## CH₃C(CH₂)CH₃ transfer from adsorbed Ta(CH₃C(CH₂)CH₃)Br₄ to the Al-terminated Al₃Ta(110) surface to leave adsorbed TaBr₄
rev-vdW-DF2 results
dTS(Ta-C), breaking bond: 2.41 Å
magnitude of the imaginary frequency at the transition state in the rigid-slab approximation: 76 cm-1
net QTAIM charge on the adsorbate in the transition state: -1.61 e
zero-point energy correction to the forward activation energy: 0.06 eV

## reaction Ta(Cp)* + H* → Ta* + CpH* on Si-terminated TaSi2(10-12)
rev-vdW-DF2 results
remark: the saddle is only one stage's, and another may be higher; DFT didn't follow the whole path
dTS(Ta-C), breaking bond: 3.65 Å
length of the forming C-H bond in the transition state: 1.10 Å
magnitude of the imaginary frequency at the transition state in the rigid-slab approximation: 55 cm-1
net QTAIM charge on the adsorbate in the transition state: -0.06 e
zero-point energy correction to the forward activation energy: -0.04 eV

## the reaction Ta(CH3)(NH3)Cl2* → Ta(NH3)Cl2* + CH3* on N-terminated ε-TaN(10-11)
rev-vdW-DF2 results
dTS(Ta-C), breaking bond: 3.03 Å
magnitude of the imaginary frequency at the transition state in the rigid-slab approximation: 64 cm-1
net QTAIM charge on the adsorbate in the transition state: -0.22 e
zero-point energy correction to the forward activation energy: -0.06 eV